A (100) slab of sodium carbodiimide (Na₂CN₂) (C2/m, No. 12) (t_film = 11.8 Å) was studied in rev-vdW-DF2, where its electron affinity χ equals 2.06 eV.